Simulation summary

Task: estimate the mBEEF result for InTi4CN2 (P-6m2).
Answer: ΔH_f -1.20 eV atom⁻¹

Q: What does PET-OMAD-S (machine-learned potential) give for InMoNbC (P-3m1)?
A: The ΔH_f is -0.29 eV atom⁻¹.

Task: estimate the r2SCAN+D3(BJ) result for Zr4N4BrClI2 (Ama2).
Answer: ΔH_f -1.94 eV atom⁻¹

Task: estimate the PBEsol result for Ir2VTa3 (Fmm2).
Answer: ΔH_f -0.31 eV atom⁻¹

Q: What does SevenNet-l3i5 (machine-learned potential) give for Ga2MgTe4 (I422)?
A: The ΔH_f is -0.34 eV atom⁻¹.

Q: What does HSE06 give for Ta2Mn2FeAl (Cmcm) (remark: doubtful: it includes the strain energy of another functional's geometry)?
A: The ΔH_f is 0.20 eV atom⁻¹.

Q: What does LDA give for LiCrSe2 (P-3m1) (remark: doubtful: it includes the strain energy of another functional's geometry)?
A: The ΔH_f is -0.82 eV atom⁻¹.

Q: What does r2SCAN give for Zn4MgS3Se2 (I-4m2)?
A: The ΔH_f is -1.03 eV atom⁻¹.

Task: estimate the r2SCAN result for ZnCa4S5 (R-3m).
Answer: ΔH_f -2.06 eV atom⁻¹

Q: What does HSE06 give for Pb3Si4C5 (P3m1) (remark: doubtful: it includes the strain energy of another functional's geometry)?
A: The ΔH_f is 1.11 eV atom⁻¹.

Q: What does LAK give for LaAgPb2Al (I-4m2)?
A: The ΔH_f is -0.10 eV atom⁻¹.

Task: estimate the r2SCAN result for Cu2SrBaS2F2 (P4mm).
Answer: ΔH_f -2.31 eV atom⁻¹

Task: estimate the r2SCAN result for MgRbCsH4 (Cmcm).
Answer: ΔH_f -0.32 eV atom⁻¹

Task: estimate the LDA result for plutonium monoantimonide (P63/mmc).
Answer: ΔH_f -0.42 eV atom⁻¹
When PuSb (Fm-3m) is measured, the formation enthalpy is -150 kJ/mol (298 K).

Task: estimate the HSE06 result for Bi2GaIn (Pmm2) (remark: doubtful: it includes the strain energy of another functional's geometry).
Answer: ΔH_f 0.07 eV atom⁻¹

Task: estimate the LDA result for BiMgF6 (C2/m).
Answer: ΔH_f -2.87 eV atom⁻¹

Q: What does RPA@r2SCAN give for CdTi4Sb (P-6m2)?
A: The ΔH_f is -0.23 eV atom⁻¹.

Q: What does PBEsol give for NiFeHfSi2 (Cccm)?
A: The ΔH_f is -0.78 eV atom⁻¹.

Task: estimate the r2SCAN+rVV10 result for Ir2MgSe6 (Cmmm) (remark: doubtful: it includes the strain energy of another functional's geometry).
Answer: ΔH_f -0.27 eV atom⁻¹

Task: estimate the PET-OMat-S (machine-learned potential) result for Co6FePt (Cmmm).
Answer: ΔH_f -0.01 eV atom⁻¹

Task: estimate the SCAN result for Ta2Se5 (Cmmm) (remark: doubtful: it includes the strain energy of another functional's geometry).
Answer: ΔH_f -0.37 eV atom⁻¹

Task: estimate the RPA@r2SCAN result for AlCr2 (I4/mcm) (remark: doubtful: it includes the strain energy of another functional's geometry).
Answer: ΔH_f 0.27 eV atom⁻¹
Experimentally, AlCr2 (C11, I4/mmm) has a formation enthalpy of -32.7 kJ/mol.

Q: What does PET-OMat-S (machine-learned potential) give for GaCu2AuS4 (I-42m)?
A: The ΔH_f is -0.30 eV atom⁻¹.

Q: What does r2SCAN give for Mo2NbSi3C6 (P3m1)?
A: The ΔH_f is 0.10 eV atom⁻¹.

Q: What does PBEsol give for TlTmTe2 (R-3m) (remark: not the ground state)?
A: The ΔH_f is -0.91 eV atom⁻¹.

Q: What does r2SCAN+SOC give for Ba5SrLa2Zn8 (I4/mmm) (remark: doubtful: it includes the strain energy of another functional's geometry)?
A: The ΔH_f is -0.20 eV atom⁻¹.

Q: What does HSE06 give for NiFe2Hf3 (I4/mmm) (I4/mmm order with 56% unlike pairs) (remark: doubtful: it includes the strain energy of another functional's geometry)?
A: The ΔH_f is 0.00 eV atom⁻¹.

Q: What does PBEsol give for AlAgSr2 (P21/m)?
A: The ΔH_f is -0.20 eV atom⁻¹.

Q: What does AM05 give for TaTiCo3Cu (R3m) (remark: doubtful: it includes the strain energy of another functional's geometry)?
A: The ΔH_f is -0.20 eV atom⁻¹.

Task: estimate the PBEsol result for BeHg3Te4 (R3m).
Answer: ΔH_f -0.13 eV atom⁻¹

Q: What does WC give for BiIn2Au2 (P3m1) (remark: doubtful: it includes the strain energy of another functional's geometry)?
A: The ΔH_f is -0.03 eV atom⁻¹.

Task: estimate the PBEsol result for In2CuPdNi2 (P3m1).
Answer: ΔH_f -0.17 eV atom⁻¹